First-principles data

Crystal, Symmetry, Case, Theory, Remark, Result
3R graphite (carbon), -, "Li_C defect, 1 out of 50", PET-OMat-S (machine-learned potential), doubtful: it includes the strain energy of another functional's geometry, substitution energy 6.2 eV
Mg2PbSiP4, I-4, -, PET-OMat-S+D3(BJ) (machine-learned potential), -, bulk elastic modulus 65 GPa
Sr4SbAsBr2, No. 119, -, SOGGA, -, volume per atom 33 Å³ per atom
Sr2Pt6BP, R-3m, "neutral P interstitial, 30-atom cell", OFR2, -, N(E) within ~0.4 eV of E_F 0.383 states/eV per atom